Formula & Symmetry & Case & Theory & Remark & Result & measured \\
\hline
zinc-blende SiGe & F$\bar{4}$3m & - & GW (G0W0 from PBE) & - & calculated direct band gap 2.591 eV & - \\
SnPbSeTe & Pmn21 & at 6 GPa & B3LYP & - & calculated direct band gap 1.407 eV & - \\
AgInSe$_2$ & R$\bar{3}$m & +2.4% uniaxial strain parallel to [1$\bar{1}$00] & GGA-PBEsol & - & c 19.18 Å; mass per unit volume 7.237 g/cm3; average nearest-neighbor distance ⟨d$_{NN}$⟩ 2.780 Å; smallest first-neighbour distance of indium 2.789 Å; largest In–ligand distance in the first coordination shell 2.822 Å; mean ε$_{trans}$ -0.828 % & AgInSe2 (α-NaFeO2 type, R-3m): a = 3.947, c = 19.884 Å (300 K, high-pressure phase, metastable at 1 bar); unstrained AgInSe2 (chalcopyrite, I-42d): density = 5.81 g/cm³ (X-ray) \\
IrCoAl$_2$ & P4/mmm & +0.8% uniaxial strain parallel to [100] & DFT-LDA & - & magnetic moment 0.00 Bohr magnetons per atom & - \\
Ca$_3$Hg$_2$ & P4/mbm & (110) biaxial strain, ε = -0.75% & GGA-PBE & - & calculated E$_g$ 0.00 eV & - \\
ScInN2 & R-3m & +0.75% uniaxial strain along [0001] & GW (G0W0 from PBE) & - & calculated direct band gap 2.966 eV & - \\
IrPtSi$_2$ & P2$_1$/m & (010) biaxial strain, ε = +0.5% & GGA-PBEsol & - & cell parameter a 5.448 Å; lattice parameter b 3.533 Å; c 6.064 Å; mass per unit volume 12.62 g/cm3; average nearest-neighbor distance ⟨d$_{NN}$⟩ 2.411 Å; smallest first-neighbour distance of platinum 2.447 Å & - \\
Y2SrTiO6 & R32 & - & GGA-PBEsol & - & calculated E$_g$ 2.24 eV & - \\
CdMn3Te4 & P-3m1 & - & GGA-PBE & not the ground state & cell parameter a 4.231 Å; c 12.64 Å; mass per unit volume 6.673 g/cm3; average nearest-neighbor distance ⟨d$_{NN}$⟩ 2.883 Å & - \\
Ga$_5$InAs$_6$ & Pmm2 & - & GGA-PBEsol & doubtful: the gap is so narrow that the bands may be crossed or inverted & calculated direct band gap 0.140 eV & - \\
Al$_2$NP & R3m & (0001) biaxial strain, ε = -2.4% & PET-OMat-S+D3(BJ) (machine-learned potential) & - & V/N 14.2 A^3/atom & - \\
NaAu$_2$Ni$_2$P$_4$ & P$\bar{3}$m1 & - & PET-OMat-S (machine-learned potential) & - & formation energy from the elements -0.12 eV per atom & - \\